First-principles data

Al2 Ti1 V1 (space group I4/mmm, no. 139) by MVS => density of states within about 0.2 eV of the Fermi level 0.604 states/eV per atom, mean Fermi velocity 3.687 10⁵ m/s
Cu3AsSe4 (space group I-42m), B substituting for Cu (site 1 of 2), 1 in 12 by r²SCAN => substitution energy 0.80 eV
In1 Ni8 Sc3 (space group P3m1, no. 156), Lu substitutional on Sc (Lu_{Sc}) (next to 1 In, 12 Ni and 3 Sc), 16.7% Lu by HSEsol => density of states within about 0.4 eV of the Fermi level 0.458 states/eV per atom
ScGaAl4N6 (space group P3m1), neutral Al vacancy (site 3 of 4), 36-atom cell by PBE0 => calculated gap between filled and empty levels 1.878 eV, net spin moment of the cell 3 μB, largest spin moment on one atom 0.594 μB
Sc1 Se2 Y1 (space group P-3m1, no. 164) by HISS => calculated band gap 0.00 eV
Pd3 Se2 Te2 (space group Cm, no. 8) by rev-vdW-DF2 (remark: doubtful: it includes the strain energy of another functional's geometry) => energy of mixing from Pd3Te4 and Pd3Se4 in the C2/m structure 5.305 meV/atom
niggliite (PtSn), Fe substitutional on Pt (Fe_{Pt}), 1 in 16 by r2SCAN+rVV10 => density of states within about 0.4 eV of the Fermi level 0.347 states/eV per atom, spin polarisation near the Fermi level -3.64 %, largest spin moment on one atom 2.640 μB
Cr2 K2 O8 Pb1 (space group R-3m, no. 166), neutral O monovacancy (V_{O}) (site 1 of 2), 26-atom cell by r²SCAN (remark: doubtful) => largest spin moment on one atom 1.554 μB
Mn4GeS8 (space group F-43m), (001) surface, 4.6 Å film by GGA-PBEsol => density of states within about 0.2 eV of the Fermi level 0.289 states/eV per atom, spin polarisation near the Fermi level -7.50 %, largest spin moment on one atom 1.348 μB
Cd5HgO6 (space group C2/m) by vdW-DF3-opt1 (remark: doubtful: the average over energy may be far from the value at the Fermi level itself, and can even change the other way) => density of states within about 0.4 eV of the Fermi level 0.298 states/eV per atom
(101)-oriented Ge1 Sb2 Ti5 surface (space group I4/mcm, no. 140), 11.5 Å film by r²SCAN => work function 3.89 eV
(110)-oriented Fe1 Ir1 Rh1 Sc1 surface (space group F-43m, no. 216), 8.7 Å film by BEEF-vdW => net moment 0.97 μB/atom
(10-10)-oriented Ag1 Cu2 Ga1 Sc4 surface (space group R-3m, no. 166), 6.7 Å film by N12 (remark: doubtful: it includes the strain energy of another functional's geometry) => surface energy 1.56 J/m2
K2SnSeTe (space group P-1), neutral K vacancy (6-fold site), 30-atom cell, from the pure elements by GGA-PBEsol => defect formation energy 2.18 eV
dihafnium silicide (space group P-62m, no. 189) by vdW-DF2 => density of states within about 0.2 eV of the Fermi level 0.483 states/eV per atom
bismuth selenide iodide (space group Pnma, no. 62) by PET-MAD-S 1.6 (machine-learned potential) => energy of formation -0.57 eV/atom; vs observed: formation enthalpy -27.2 kcal/mol (vapour pressure measurement)
Ga1 Ru2 Sc4 Zn1 (space group R-3m, no. 166) by PET-MAD-S 1.6 (machine-learned potential) => energy of formation -0.63 eV/atom
In5P2As2Sb (space group Cm), Mg substituting for In (next to 2 As and 2 P), 1 in 15 by r2SCAN+SOC (remark: doubtful: it includes the strain energy of another functional's geometry) => substitution energy -0.17 eV
Pd6Ag5Sn (space group P2/m), neutral Pd-on-Ag antisite (next to 4 Ag and 8 Pd), 24-atom cell, from the pure elements by r²SCAN => defect formation energy 0.23 eV
(10-10)-oriented Mg1 Pd1 Y1 surface (space group P-62m, no. 189), 6.4 Å film by PET-MAD-S 1.6 (machine-learned potential) => surface energy 1.25 J/m2
N2 Si1 Sn1 Ti4 (space group P-6m2, no. 187), C substitutional on N (C_{N}), 1 in 8 by r²SCAN => density of states within about 0.4 eV of the Fermi level 0.531 states/eV per atom
Au6 Mg1 (space group P4/mmm, no. 123), neutral Au monovacancy (V_{Au}) (12-fold site), 28-atom cell, Mg-rich by HSE (remark: doubtful: it includes the strain energy of another functional's geometry) => defect formation energy 0.29 eV
Ag6 Sr1 Zn6 (space group C2/m, no. 12), neutral Zn monovacancy (V_{Zn}) (site 1 of 2), 26-atom cell by HSE => density of states within about 0.4 eV of the Fermi level 0.291 states/eV per atom
Rb2Ag2HfS4 (space group C222) by HSE => lattice constant a 6.142 Å, lattice constant b 13.63 Å, lattice constant c 6.114 Å